Within evGW@r2SCAN, Cd1 Sn1 Te4 Zn2 (I-4, tetragonal) (+1.5% uniaxial strain along [001], other dimensions held) is found to have a computed smallest direct gap of 2.067 eV. Within DFT-HSE06, In2 N4 Sc1 Y1 (C2/m, monoclinic) (-2.4% biaxial strain in the (001) plane) is found to have a computed smallest direct gap of 3.150 eV. Within DFT-HSE06, Br3 Cs1 K2 (Immm, orthorhombic) (at 6 GPa) is found to have a computed smallest direct gap of 6.050 eV. O4 Te1 Zn1 (P2/c, monoclinic) (+3.6% biaxial strain in the (010) plane) was studied in DD-PBE0+SOC, where its computed smallest direct gap equals 3.215 eV. Within HSEsol, InP (indium(III) phosphide) is found to have a computed smallest direct gap of 1.458 eV. As measured, it has a band gap of 1.35 eV (300 K). Within PBEsol+SOC, Ag1 Cl6 Ta1 (R-3, rhombohedral) (+0.75% biaxial strain in the (0001) plane) is found to have a computed smallest direct gap of 1.966 eV. Within DFT-r2SCAN, Ba1 Li1 Sb1 (P-6m2, hexagonal) (on the lattice of LiBaAs) is found to have a computed smallest direct gap of 0.836 eV. Ca1 O3 (Aea2, orthorhombic) (+0.5% biaxial strain in the (001) plane) was studied in DFT (LDA), where its computed smallest direct gap equals 2.089 eV. Within DFT-HSE06, CdWS4 (I41/a) is found to have a computed smallest direct gap of 1.987 eV. Ga3Al2P2As3 (R3m) was studied in DFT-PBEsol, where its computed smallest direct gap equals 1.094 eV. Within DFT-HSE06, wurtzite CdS (P63mc) (-1% uniaxial strain along [1-100]) is found to have a computed smallest direct gap of 1.957 eV. As measured, unstrained CdS (greenockite, P63mc) has a band gap of 2.4 eV. CdI2-type silicon disulfide (+0.5% uniaxial strain along [11-20]) was studied in ωB97X, where its computed smallest direct gap equals 7.564 eV. Within HISS, BaPb2V6O18 (C2) (+1.5% shear strain between [001] and [010]) is found to have a computed smallest direct gap of 4.759 eV, an energy relative to the unstrained cell of 0.206 meV/atom and a shear stress of 0.307 GPa. Within PBE0@PBE, vacancy-ordered double perovskite Rb2SnBr6 (Fm-3m) (+2.25% biaxial strain in the (001) plane) is found to have a computed smallest direct gap of 3.052 eV. Cs5 K3 S2 Se2 (Cm, monoclinic) (+2.4% uniaxial strain along [100]) was studied in optB88-vdW, where its computed smallest direct gap equals 1.831 eV. Within DFT-r2SCAN, Cd2 Mg3 S2 Te3 (R3m, rhombohedral) (-1% biaxial strain in the (0001) plane) is found to have a computed smallest direct gap of 1.050 eV.